ωB97M-V/C-PCM//B3LYP-D4 run on Si–H hydrolysis step for SiH2(SiH3)-H in water, facilitated by NH3 (silicon cluster model), 3 additional explicit H₂O, etchant at 1 mol L⁻¹, associative reaction path (remark: this method missed its lab check; the change with temperature is unreliable) finished: log10 of the Eyring rate per bond in s⁻¹ (80 °C, 1 mol/L of etchant) = -2.2